Calculated properties

An ordered monolayer of the carboxylic acid C7H5F9O2 (R-COOH → RCOO* + ½ H2, R = 1H,1H,2H,2H-perfluorohexyl) on clean W(110) (3.54 molecules per nm², 1 per cell) was studied in rev-vdW-DF2 (remark: this kind of calculation missed its lab check; such tilts were far too large; a carboxylate has bent over, and binds through its carbon too), where its chain tilt angle from the surface normal equals 40 deg.
Within rev-vdW-DF2, an ordered monolayer of the phosphonic acid C11H23O3P (R-PO(OH)2 → RPO3H* + H*, R = undec-10-enyl, H* on a surface anion) on bare (001)-oriented monoclinic WO3 surface (1.84 molecules per nm², 1 per cell) (remark: this kind of calculation missed its lab check; such tilts were far too large; protons moved, so the layer isn't quite the equation's product) is found to have a chain tilt angle from the surface normal of 69 deg.
Within rev-vdW-DF2, an ordered monolayer of the aminosilane C15H33NSi (O-H* + R-SiMe2(NMe2) → O-SiMe2R* + HNMe2, R = undec-10-enyl) on β-Si3N4(0001) surface bearing 6.0 OH and 6.0 NH per square nanometer (2 molecules per nm², 1 per cell) (remark: this kind of calculation missed its lab check; such tilts were far too large) is found to have a chain tilt angle from the surface normal of 67 deg.
Within rev-vdW-DF2, an ordered monolayer of the thiol C18H38S (R-SH → RS* + ½ H2, R = octadecyl) on pristine (100) face of TiC (3.57 molecules per nm², 1 per cell) (remark: this kind of calculation missed its lab check; such tilts were far too large) is found to have a chain tilt angle from the surface normal of 52 deg.
Within rev-vdW-DF2, an ordered monolayer of C6H6O (R-OH → RO* + H*, R = phenyl, H* on a surface anion) on pristine (10-10) face of AlN (3.24 molecules per nm², 1 per cell) (remark: this kind of calculation missed its lab check; such tilts were far too large) is found to have a chain tilt angle from the surface normal of 58 deg.
An ordered monolayer of the carboxylic acid C19H38O2 (R-COOH → RCOO* + H*, R = octadecyl, H* on a surface anion) on α-Al2O3 (surface orientation (1-102), no adsorbates) (4.11 molecules per nm², 1 per cell) was studied in rev-vdW-DF2 (remark: this kind of calculation missed its lab check; such tilts were far too large), where its chain tilt angle from the surface normal equals 46 deg.
An ordered monolayer of the alkyne C6H10 (R-C≡CH → RCC* + ½ H2, R = butyl) on clean Pt(111) (5 molecules per nm², 1 per cell) was studied in rev-vdW-DF2 (remark: this kind of calculation missed its lab check; such tilts were far too large), where its chain tilt angle from the surface normal equals 42 deg.
An ordered monolayer of the phosphonic acid C18H39O3P (R-PO(OH)2 → RPO3H* + H*, R = octadecyl, H* on a surface anion) on pristine (110) face of RuO2 (2.55 molecules per nm², 1 per cell) was studied in rev-vdW-DF2 (remark: this kind of calculation missed its lab check; r2SCAN+rVV10's magnetism here may be an artefact; such tilts were far too large; without spin, though the layer may be magnetic), where its chain tilt angle from the surface normal equals 63 deg.